DFT results

CrCuO4 (space group I-4, tetragonal) was studied in r²SCAN, where its density equals 3.53 g/cm³ and its cohesive energy equals 4.51 eV/atom.

Within HSE06+D3, PbNaIF2 (space group I4mm, tetragonal) is found to have a magnetic moment of 0.00 μB per atom.

P2Br3Cl4 (space group R3, rhombohedral) was studied in r²SCAN+D4, where its density equals 2.56 g/cm³ and its energy above competing phases equals 63 meV/atom.

Rb2DyCuSe3 (space group P63/mmc) was studied in r²SCAN (remark: 4f moments left out), where its magnetic moment equals 0.00 μB per atom.

Within r²SCAN, KB3O5 (space group C2/c) is found to have a density of 2.40 g/cm³, an energy above competing phases of 28 meV/atom and a cohesive energy of 6.30 eV/atom.

Within DD-r²SCANH, LiBO2 (space group Pna21) is found to have an excess of the least direct gap over the band gap by DD-r2SCANH of 0.33 eV.

Within PBEsol, CuCaSrH6 (space group P6_3mc, hexagonal) is found to have a volume of 10.1 Å³ per atom.

Within r²SCAN, InSiS3 (space group Fdd2, orthorhombic) (without spin polarization) is found to have a formation energy of -0.64 eV per atom.

C2NS2Cl3 (space group P-1, triclinic) was studied in PBE+D3, where its density equals 2.12 g/cm³.

ZrGeTe3 (space group Pnma) was studied in r²SCAN+D4, where its magnetic moment equals 0.00 μB per atom.

Within an optimally tuned hybrid with spin-orbit coupling, AuTlF4 (space group P4/mbm, tetragonal) is found to have a calculated band gap of 4.85 eV.

Within PBEsol, Pt2SnSi (space group Pmn21) (compare: mixture) is found to have a volume in PBEsol of 17.00 Å³ per atom and a formation energy in PBEsol of -0.618 eV per atom.

Within r²SCAN, V2NbB6 (space group P6/mmm, hexagonal) is found to have a density of 5.81 g/cm³, an energy above competing phases of 10 meV/atom, a cohesive energy of 6.64 eV/atom and a states at Fermi level of 0.37 per eV per atom.

LiTe (space group P42/mnm) (no spin) was studied in r²SCAN+rVV10, where its bulk modulus equals 21 GPa.

Within HSE06, ordered AgFeTe0.5Se1.5 (space group C2, monoclinic) is found to have a magnetic moment of 0.00 μB per atom.

BeSrI4 (space group P4/nbm, tetragonal) was studied in HSE06, where its calculated band gap equals 4.26 eV.

WOF4 (space group P-1, triclinic) was studied in r²SCAN+D4, where its density equals 5.37 g/cm³. In experiments on WOF4 (monoclinic, C2/m), the density is 5.07 g/cm³.

Ba2Lu2Be2O7 (space group R-3m) was studied in PBE, where its calculated least direct gap equals 2.98 eV.

Within r²SCAN+U, Fe2VO4 (space group Imma) is found to have a lead of parallel spins with both orders on one structure of -152.1 meV per magnetic atom, a change of the lead of parallel spins for each 1% more volume of 4.90 meV per magnetic atom, an excess volume of parallel spins over the opposed order of 1.54 % and a size of the moments with parallel spins over that in the opposed order of 1.04.

Within r²SCAN+U, FeCrB2O6 (space group R-3, rhombohedral) is found to have a magnetic moment of 0.20 μB per atom.

MnTiB2O6 (space group R-3, rhombohedral) was studied in r²SCAN+U, where its lesser of the donor's d share of the valence edge and the acceptor's d share of the conduction edge equals 52 %.

Within HSE06, AcHCl2 (space group P6_3/mmc, hexagonal) is found to have a volume of 27.5 Å³ per atom.

RhO2H (space group P2_1/c, monoclinic) was studied in r²SCAN, where its density equals 6.84 g/cm³ and its cohesive energy equals 4.38 eV/atom.

Within r²SCAN+rVV10, HgBr2 (space group Cmc2_1, orthorhombic) is found to have a formation energy of -0.54 eV per atom. In experiments on HgBr2 (Cmc21), the formation enthalpy is -170.7 kJ/mol (orthorhombic, 298.15 K).